crystal; symmetry; system; theory; remark; result
baddeleyite (zirconium dioxide); -; Ta-H pair (Ta_Zr–H_i), charge +1, spin 1/2, about C1 symmetry, nucleus: O with 1 Ta at 2.09 Å and 3 Zr at 2.17 to 2.28 Å, 2.09 Å from the atom with the most spin; PBEsol on HSE06 geometries; this charge is never the stable one; "isotropic hyperfine parameter a for ¹⁷O 0.90 MHz; anisotropic part b of the ¹⁷O hyperfine interaction (A∥ = a_iso + 2b) -7.05 MHz; ¹⁷O CQ -1.31 MHz; net spin within the atom's Voronoi cell 0.063 electrons"
perovskite SrZrO3 with 1 Mg for Zr and 2 Ta for Zr in 8 formula units; -; lowest arrangement found, stress-free, space group P-1; r²SCAN+rVV10; not checked against measurements; "average length of the bonds to strontium 2.696 Å; minimum bond length around Sr 2.475 Å; effective CN of Sr atoms 8.6; max. Sr displacement from ideal site 0.26 Å; average length of the bonds to magnesium 2.093 Å; minimum bond length around Mg 2.036 Å"
the aqueous equilibrium [Mn(H2O)6]³⁺ + H2PO4⁻ ⇌ [Mn(H2PO4)(H2O)5]²⁺ + H2O; -; ligand, in any protonation state: phosphate; PBE0-D3(BJ)/SMD//B3LYP-D4 with 12 explicit outer waters; "the same calculation in ωB97M-V/SMD missed its lab check; the method's mean absolute error on like measurements is 3.3 log units"; log K for binding at 25 °C 2.8
CHCCHCHCC* on Rh(100); -; -; rev-vdW-DF2; -; "adsorbate net charge from Bader charge analysis -0.87 e; work function shift on adsorption at 1 adsorbate per 1.16 nm² -0.49 eV; highest harmonic vibrational frequency of the adsorbate 3031 cm⁻¹"
wz-AlN:Mg,Zr with 16.7% Mg and 16.7% Zr as percentages of all cation sites; -; (0001) film at 0% biaxial strain, one quasi-random Al32Mg8Zr8N48 cell, lowest unconstrained path found for polarization reversal in 48 formula units; HSE06 on r²SCAN+rVV10 geometries; -; calculated band gap Eg (at the transition state) 3.0 eV
distorted, bare (100) slab of cubic TaN; -; "O atom (bonded to O, and to Ta of the surface; one of 2 alike) of intact adsorbed O3, coverage 0.65 per nm²"; RPBE ΔSCF on r²SCAN+rVV10 geometries; "not checked against measurements; the thin slab distorts; the surface is metastable, as it has a lower form; the slab is probably too thin, so it may be 0.4 eV off; at best metastable, as a reacted form is lower"; O 1s XPS BE shift (ref. O bonded to O in O3 gas, adsorbate-free surface WF added) -7.18 eV
a-In-Zn-O (In:Zn = 1:5) containing an O_i defect; -; at a site where it rests at charge 0 as a peroxide ion, with O bonded to In at 2.16 Å, In at 2.21 Å, and O bonded to Zn at 1.97 Å, Zn at 2.00 Å, Fermi level at the conduction band minimum, against ½O2; DD-PBE0; "a learned potential made the glass; not checked against measurements, and a related check on crystals missed; one site in one model; includes a lasting rearrangement of the glass"; ΔEf (charge -2) -1.78 eV
α-AlF3(01-12) with one added AlF3 unit; -; reaction Al* + 3 F* + 3 CH3COOH(g) → Al(CH3COO)3(g) + 3 HF(g) at the added Al atom (originally bonded to 5 F), 1.92 nm² cell; r²SCAN+rVV10; this method missed its lab check on which materials etch; net reaction energy per atom removed 3.07 eV
Si(100)-(2×1), with one H on each dimer atom; -; reaction Si-H* + Al2Me6 → Si-Al2Me5* + CH4 (ligand exchange on a hydrogen-ended surface), 1.18 nm² cell; HSE06-D3(BJ)//r²SCAN+rVV10; its k-points omit Γ, so the gap may be too wide; E_LUMO of the reacted slab vs. vacuum (any gas-phase product removed) -3.06 eV
zirconium orthosilicate (ZrSiO4); No. 141; P at the Si position, charge -2, spin 1/2, about C1 symmetry; DD-PBE0 on HSE06 geometries; this charge is never the stable one; "total spin population on the O atoms 0.37 electrons; total spin population on the P atoms 0.49 electrons; total spin population on the Si atoms 0.04 electrons; total spin population on the Zr atoms 0.09 electrons"
pristine AlN(10-10); -; "C atom (bonded to H and 2 C; 3.0 Å above the adsorbate-free surface's top heavy atom) of adsorbed Pt(MeCp)Me3 (with a ligand detached from its metal), coverage 1.08 per nm²"; r²SCAN+rVV10; partly dissociated, with a bond stretched by over 18%; "bond distance R(C–H) 1.08 Å; shortest C–C bond length 1.39 Å; largest bonded C–C distance 1.41 Å"
a single Sn adatom at an A step (with a square microfacet) of Ti(0001); -; -; GGA-PBEsol; the same calculation in r2SCAN+rVV10 missed its lab check on metal adatoms; adsorption energy at the base of the step, with respect to an isolated atom (negative means binding) -5.181 eV
Ge(100)-(2×1):H with one H bonded to each Ge of every dimer; -; "band of the N-C stretch of CH2 bonded to C and N (mixed with the N-C stretch of CH3 bonded to N; the lower in wavenumber of 2 such; one mode per cell) at the reacting site after the step Ge-H* + Hf(NEtMe)4 → Ge-Hf(NEtMe)3* + HNEtMe, 1.3 nm² cell"; GGA-PBEsol; the product may have lower forms; harmonic frequency 1166 cm⁻¹
wurtzite gallium(III) nitride; -; Ca-Si pair (Ca_Ga–Si_Ga), charge +1, spin 1/2, about C1 symmetry, nucleus: Ga with 4 N at 1.94 to 1.95 Å, 3.38 Å from the atom with the most spin; PBEsol on HSE06 geometries; -; "nuclear quadrupole coupling constant (NQCC) of gallium-69 -2.26 MHz; net spin within the atom's Voronoi cell -0.001 electrons"
S-decorated O vacancy near the Al2O3 interface on the As-terminated In0.5Ga0.5As(001) surface; -; 1.0 Å into the amorphous Al2O3 from interface 1, the upper As-terminated (001) face of In0.5Ga0.5As against Al2O3; HSE; "one site in one model; includes a wider rearrangement of the stack; not checked against measurements"; "sulfur binding energy (positive when bound, relative to the free atom) for a charge-conserving reaction at q = 0 4.07 eV; binding energy (BE) relative to gas-phase atomic S (EF − E_VBM = 0 in In0.5Ga0.5As, positive means bound) 4.07 eV; binding energy with respect to free atomic sulfur for a mid-gap Fermi level in In0.5Ga0.5As (positive means favourable) 4.07 eV; BE w.r.t. free S atom (positive = bound, EF at In0.5Ga0.5As CB edge) 4.07 eV"
baddeleyite-type hafnia; -; vacancy-H pair (V_O–H_i), on the O site with 3 Hf neighbours at a mean 2.08 Å, net spin 0 μB at charge +3 and 1 μB at charge +2; DD-r²SCAN + one-dimensional multiphonon theory with HSE06 coupling; "one charge is never the lowest (negative U); the pair isn't bound at some charges; from an extrapolated curve; other routes probably dominate; such values missed their lab check badly, and real capture can be far faster"; direct multiphonon electron capture cross-section at 300 K, charge state +3 3.4e-18 cm²
ordered ZnSe0.25S0.75; No. 215; Sn at the S position, an ordered alloy; r²SCAN; the spin is unsure; "number of unpaired electrons (q = +4) 0.0; number of unpaired electrons (q = +2) 0.0; number of unpaired electrons (q = 0) 2; number of unpaired electrons (q = -1) 1; number of unpaired electrons (q = -2) 0.0; local magnetic moment on the Sn atom in charge state 0, within its PAW sphere 0.56 μB"
gas-phase reaction CoCp(CO) + Si(OOH)(OSiH3)3 → CoH(OOSi(OSiH3)3)Cp(CO); -; "second reactant: a molecular model of a hydroperoxide; surface modeled: silica"; PW6B95-D3(BJ)//ωB97X-D3(BJ); not checked against measurements; enthalpic barrier at 298 K from infinitely separated reactants along the triplet reaction path 80.2 kJ mol⁻¹
hydroxylated (0001) surface of α-Al2O3 at a bridging OH coverage of 15.3 nm⁻²; -; "band of the C-C stretch of CH bonded to two C and Hf (mixed with the bend of CH bonded to two C and Hf; C-C stretch of CH3 bonded to C; the highest in wavenumber of 4 such; one mode per cell) at the reacting site after the step O-H* + Hf(MeCp)2Me(OMe) → O-Hf(MeCp)2(OMe)* + CH4, 1.4 nm² cell"; GGA-PBEsol; "not checked against measurements; the product may have lower forms; rough, from few k-points"; in-plane infrared intensity Ix + Iy per cell 15 km/mol
bilayer of a-Al2O3 on top of a-InGa3Zn2O8; -; "Zn atom (bonded to 5 O at 1.99 to 2.19 Å; 1.2 Å from the defect's centre; 0.9 Å into the amorphous InGa3Zn2O8 from the interface) at a Ga vacancy with added H (charge 0; 1.5 Å into the amorphous InGa3Zn2O8 from the interface) in a stack"; r²SCAN ΔSCF on HSE06 geometries; "atoms' shifts narrowly missed their lab check; one small model of the interface; includes a wider rearrangement of the stack; atoms move off their sites"; Zn 2p binding energy shift relative to the average inside the defect-free amorphous InGa3Zn2O8 0.29 eV
H-terminated 4H-SiC(0001) (one H per top Si) with 12.2 H per nm² replaced by Br; -; reaction H(surface) + 1/2 Br2(g) → Br(surface) + 1/2 H2(g), 0.98 nm² cell; HSE06//r²SCAN+rVV10; "r2SCAN+rVV10 missed its lab check on metals; a rebuilt layer, which a real surface needn't reach; on the hexagonally stacked one of this polytype's two terraces"; average ΔE of reaction over the coverage range from zero to the present coverage -0.13 eV
substitutional Ge on the Ta site in amorphous Ru37Ta37N26; -; mean over sites; r²SCAN; a learned potential made the glass; "Bader charge on the Ge atom 0.29 e; Bader atomic volume of Ge 14.6 Å3; Ge magnetic moment 0 μB; nearest-neighbor distance of Ge 2.20 Å"
Tm:Hf0.5Zr0.5O2 in the antipolar Pbca phase, 18.8 cation% Tm, with compensating V_O on 4.69% of O sites; -; stress-free, one quasi-random Hf13Zr13Tm6O61 cell; HSE06 on r²SCAN+rVV10 geometries; "not checked against measurements; the polar phase is strongly distorted; a more distorted form of the stress-free antipolar phase is lower; 4f levels left out"; "highest occupied level relative to that of the polar Pca2_1 phase, aligned at the anions 0.00 eV; CBM relative to the polar Pca21 phase's CBM, anion-aligned 0.39 eV"
bond scission step CHC* → C2* + H* on the Al/Rh-terminated (110) facet of RhAl decorated with Al adatoms at 15.8 nm⁻²; -; 1.01 nm² cell; r²SCAN+rVV10//rev-vdW-DF2; "not checked against measurements; the surface itself rearranges; an adsorbed state may be short-lived"; reaction energy with each species adsorbed separately 0.67 eV